Simulation summary

1. ordered Ta0.5Nb0.5Co3 in P4/mmm: r2SCAN mass per unit volume 11.16 g/cc, mean NN distance 2.546 Å, a-axis lattice constant 3.601 Å, lattice constant c 7.201 Å, average Nb-site bond length (12 nearest neighbors) 2.546 Å
2. ordered Cd0.25Hg0.25Zn0.5S in R3m: TASK calculated direct gap E_g,dir 1.942 eV
3. Au3Ag4 in Immm, under uniaxial strain of +2.4% in the [010] direction: r2SCAN calculated energy band gap 0.00 eV
4. ordered Hf0.5Ti1.5CN in I4/mmm: r2SCAN a-axis lattice constant 4.389 Å, lattice constant c 8.666 Å, mass per unit volume 7.442 g/cc, mean NN distance 2.158 Å
5. Ta3Se2 in I4/mmm: rVV10 elastic stiffness coefficient c33 60.99 GPa, elastic stiffness coefficient c44 10.88 GPa, VRH Poisson's ratio 0.288
6. Sn3SeS5 in R3, under uniaxial strain of -1.5% in the [11-20] direction: r2SCAN+D3(BJ) calculated energy band gap 1.50 eV
7. YLi5F8 in I-4m2: MN12-SX calculated direct gap E_g,dir 9.937 eV
8. MnFeGa2 in Fm-3m: r2SCAN mass per unit volume 7.668 g/cc, mean NN distance 2.601 Å, a-axis lattice constant 6.007 Å, average Ga-site bond length (8 nearest neighbors) 2.601 Å
9. Pt3Pd3Ag3In2Ga in Cmm2: PBEsol (remark: without LO-TO splitting) ω_max(Γ) 202 1/cm
10. Ag2P2O7 in C2/m, applied [001]–[010] shear of +2.25%: r2SCAN (remark: without LO-TO splitting) ω_max(Γ) 1111 1/cm
11. Ta2NbN3 in P63/mmc: LDA density of states within about 0.4 eV of the Fermi energy 0.266 states/eV per atom
12. ordered HfSi0.5Ge0.5O4 in I-4m2: r2SCAN (remark: without LO-TO splitting) ω_max(Γ) 988 1/cm